formula & symmetry & case & functional & remark & substitutional energy [eV] \\
\hline
vacancy-ordered double perovskite K2RuBr6 & - & sulfur on the bromine site, 1 out of 24 & PBEsol & doubtful & 0.97 \\
MgIn2SnAs4 & I-42m & gallium on the magnesium site, 1 out of 4 & LDA & doubtful: it includes the strain energy of another functional's geometry & 0.94 \\
L11 AuCu & - & cadmium on the gold site, 1 out of 16 & r²SCAN & - & -0.07 \\
Rb2CuBr3 & Pnma & Cl substituting for Br (site 1 of 3), 1 in 24 & GAM & doubtful: it includes the strain energy of another functional's geometry & -0.31 \\
RuPdGa2 & Fm-3m & Au substituting for Ru, 1 in 8 & MACE-MPA-0 (machine-learned potential) & - & 0.53 \\
La2CuO4 & Cmce & potassium on the lanthanum site, 1 out of 8 & MACE-MPA-0 (machine-learned potential) & - & 5.34 \\
CdAl4As4Se & R3m & germanium on the arsenic site (site 1 of 4), 1 out of 16 & HSE06 & doubtful: it includes the strain energy of another functional's geometry & 2.28 \\
RbSr2BiO5 & Immm & fluorine on the oxygen site (6-fold site), 1 out of 20 & r²SCAN & - & -0.66 \\
Sc4RhNi2Zn & R-3m & ruthenium on the rhodium site, 1 out of 4 & r²SCAN & - & 0.69 \\
UV2 & Fd-3m & La substituting for U, 1 in 8 & r2SCAN+rVV10 & - & 1.50 \\
ZrNi2Si2 & I4/mmm & tantalum on the zirconium site, 1 out of 5 & SG4 & - & 1.64 \\
Tl5F3Br2 & C2/m & chlorine on the fluorine site (4-fold site), 1 out of 9 & PBEsol & - & 1.38 \\
AgCu6 & R-3 & platinum on the silver site, 1 out of 4 & HSE06 & - & -1.00 \\
B20 NiSi & P2_13 & cobalt on the nickel site, 1 out of 16 & LAK & doubtful: it includes the strain energy of another functional's geometry & -0.14 \\
Ti2Si3C5 & Imm2 & nitrogen on the carbon site (next to 4 Si), 1 out of 25 & r2SCAN+rVV10+SOC & doubtful: it includes the strain energy of another functional's geometry & -1.63 \\
TaSi2 & P3_212 & copper on the tantalum site, 1 out of 9 & LDA & doubtful: it includes the strain energy of another functional's geometry & 3.19 \\
Pb2Sn4Se5Te & P3m1 & antimony on the tin site (site 2 of 4), 1 out of 12 & PBEsol & - & 0.94 \\
Pt3S2Se2Te2 & P3m1 & nitrogen on the sulfur site (site 2 of 2), 1 out of 8 & PET-MAD-S 1.6 (machine-learned potential) & doubtful: it includes the strain energy of another functional's geometry & 3.70 \\
Ba3Cr2O8 & R-3m & lanthanum on the barium site (6-fold site), 1 out of 6 & PBEsol & - & -0.85 \\
Ti4NbNi3Ge4 & Pm & Pd substituting for Ni (3-fold site), 1 in 6 & SevenNet-l3i5 (machine-learned potential) & - & -0.17 \\
Ru4Rh5 & I4/mmm & nickel on the rhodium site (next to 8 Rh and 4 Ru), 1 out of 15 & MACE-MPA-0 (machine-learned potential) & - & 0.37 \\
SbSI & C2/m & tellurium on the iodine site, 1 out of 12 & rVV10 & - & 1.78 \\
YRh2Pt & C2/m & Al substituting for Pt (site 1 of 2), 1 in 9 & PBEsol & - & -0.15 \\
LaBiO4 & P2_1/c & sulfur on the oxygen site (site 4 of 4), 1 out of 16 & PBEsol & - & 2.26 \\